{"compound": "Hf3CN", "space_group": "R-3", "method": "PET-OMat-S (machine-learned potential)", "modulus of rigidity (Hill average) [GPa]": 109.1, "Hill Young's modulus E_H [GPa]": 275.4, "elastic stiffness c11 [GPa]": 339.9, "elastic stiffness c12 [GPa]": 127.6, "elastic stiffness c13 [GPa]": 108.8, "elastic stiffness c33 [GPa]": 364.4}
{"compound": "Y₃InN₄", "space_group": "Cmmm", "method": "CHGNet 0.3.0 (machine-learned potential)", "modulus of rigidity (Hill average) [GPa]": 49.39, "Hill Young's modulus E_H [GPa]": 133.0, "ν_VRH": 0.347, "longitudinal sound velocity v_l (polycrystalline) [km s⁻¹]": 5.799, "polycrystalline transverse sound velocity [km s⁻¹]": 2.808, "Debye temperature from elastic constants [K]": 385.3}
{"compound": "Cd₂P₂O₇", "space_group": "C2/m", "method": "PET-MAD-S 1.6 (machine-learned potential)", "modulus of rigidity (Hill average) [GPa]": 44.13, "Hill Young's modulus E_H [GPa]": 117.7, "ν_VRH": 0.334, "longitudinal sound velocity v_l (polycrystalline) [km s⁻¹]": 6.051, "polycrystalline transverse sound velocity [km s⁻¹]": 3.023, "Debye temperature from elastic constants [K]": 435.5}
{"compound": "TlGaPAs", "space_group": "Pmm2", "system": "using the InGaPAs cell parameters", "method": "PET-OMat-S (machine-learned potential)", "modulus of rigidity (Hill average) [GPa]": 28.06, "Hill Young's modulus E_H [GPa]": 73.13, "ν_VRH": 0.303, "longitudinal sound velocity v_l (polycrystalline) [km s⁻¹]": 3.973, "polycrystalline transverse sound velocity [km s⁻¹]": 2.112, "Debye temperature from elastic constants [K]": 240.1}